Task: estimate the DFT (r2SCAN) result for a Ga atom (bonded to 4 O; to 5 O without the defect; 2.46 Å from the defect) at an O vacancy holding one H (charge +1; as H on metal; the missing O was bonded to 3 Ga and 1 Zn; nearest metals Ga at 2.1 Å, Zn at 2.2 Å, Ga at 2.4 Å, Ga at 2.5 Å and Ga at 3.1 Å) in low-density a-InGaZnO₄ model with ρ = 5.53 g·cm⁻³ (remark: not checked against measurements; a learned potential made the glass; the structure isn't a minimum in HSE06; without the cell's charged background, about 0.2 eV higher per unit of positive charge; with the core hole its sign may differ).
Answer: initial-state Ga 1s binding energy relative to the average for gallium in the defect-free film 0.05 eV and defect-induced initial-state shift in the Ga 1s binding energy of the same atom -0.04 eV